First-principles data

## oxygen on a monolayer of Ir on Rh(111) at -2% strain
PET-MAD (a learned potential) results
E_ads(O) at 1/4 ML: -2.69 eV
E_ads(O) from 1/4 to 1/2 ML: -2.29 eV
E_ads(O) from 1/2 to 1 ML: -0.733 eV
wavenumber of the perpendicular mode of adsorbed O at 1/4 ML: 535 cm^-1

## O/Re(0001) system at an applied strain of +3%
r2SCAN (VASP) results
E_ads(O) at 1/4 ML: -3.97 eV
E_ads(O) from 1/4 to 1/2 ML: -3.89 eV
adsorbate-induced work function change at 1/4 ML: 0.022 eV
wavenumber of the perpendicular mode of adsorbed O at 1/4 ML: 528 cm^-1

## oxygen chemisorbed on a one-atom-thick calcium overlayer on the (111) face of lead at +6 percent strain
PET-MAD (a learned potential) results
E_ads(O) at 1/4 ML: -6.57 eV
E_ads(O) from 1/4 to 1/2 ML: -6.12 eV
E_ads(O) from 1/2 to 1 ML: -5.36 eV
wavenumber of the perpendicular mode of adsorbed O at 1/4 ML: 267 cm^-1

## O/Nb(110) system at an applied strain of +8%
PET-MAD (a learned potential) results
E_ads(O) at 1/4 ML: -6.16 eV
E_ads(O) from 1/4 to 1/2 ML: -5.89 eV
E_ads(O) from 1/2 to 1 ML: -5.22 eV
wavenumber of the perpendicular mode of adsorbed O at 1/4 ML: 457 cm^-1

## O/Pt(111) system at an applied strain of -3%
HSE06 (VASP, free layers: 2, layers: 4) results
E_ads(O) at 1/4 ML: -0.689 eV
E_ads(O) from 1/4 to 1/2 ML: -0.35 eV
E_ads(O) from 1/2 to 1 ML: 1.86 eV
adsorbate-induced work function change at 1/4 ML: 0.30 eV

## oxygen on a monolayer of Al on Ti(0001) at -1.4% strain
PET-MAD (a learned potential) results
E_ads(O) at 1/4 ML: -5.38 eV
E_ads(O) from 1/4 to 1/2 ML: -5.59 eV
E_ads(O) from 1/2 to 1 ML: -6.29 eV
wavenumber of the perpendicular mode of adsorbed O at 1/4 ML: 342 cm^-1

## oxygen on Rh_ML/Os/Pt(111)
HSE06 (our DFT code) results
E_ads(O) at 1/4 ML: -1.85 eV
E_ads(O) from 1/4 to 1/2 ML: -0.824 eV
E_ads(O) from 1/2 to 1 ML: -0.467 eV
adsorbate-induced work function change at 1/4 ML: 1.5 eV

## oxygen on Mo_ML/Rh/Ir(111)
r2SCAN (our DFT code) results
E_ads(O) at 1/4 ML: -4.26 eV
E_ads(O) from 1/4 to 1/2 ML: -4.30 eV
E_ads(O) from 1/2 to 1 ML: -3.81 eV
wavenumber of the perpendicular mode of adsorbed O at 1/4 ML: 538 cm^-1

## oxygen on a monolayer of Co on Ir(111) at -4.8% strain
PET-MAD (a learned potential) results
E_ads(O) at 1/4 ML: -4.57 eV
E_ads(O) from 1/4 to 1/2 ML: -3.87 eV
E_ads(O) from 1/2 to 1 ML: -3.05 eV
wavenumber of the perpendicular mode of adsorbed O at 1/4 ML: 499 cm^-1

## oxygen on the (111) face of platinum with a layer of iridium just beneath the top atomic layer
r2SCAN (our DFT code, four layers) results
E_ads(O) at 1/4 ML: -1.08 eV
E_ads(O) from 1/4 to 1/2 ML: -0.67 eV
E_ads(O) from 1/2 to 1 ML: 0.27 eV
adsorbate-induced work function change at 1/4 ML: 0.32 eV
wavenumber of the perpendicular mode of adsorbed O at 1/4 ML: 442 cm^-1

## O/Ir(111) system at an applied strain of +3%
r2SCAN (VASP) results
E_ads(O) at 1/4 ML: -1.77 eV
E_ads(O) from 1/4 to 1/2 ML: -1.46 eV
adsorbate-induced work function change at 1/4 ML: 0.13 eV
wavenumber of the perpendicular mode of adsorbed O at 1/4 ML: 412 cm^-1

## oxygen on Ir_ML/Ru/Os(0001)
the mean of r2SCAN and BEEF-vdW results
E_ads(O) at 1/4 ML: -1.53 eV
E_ads(O) from 1/4 to 1/2 ML: -1.03 eV
E_ads(O) from 1/2 to 1 ML: -0.0842 eV
surface–subsurface layer swap energy with adsorbed O: -0.18 eV per atom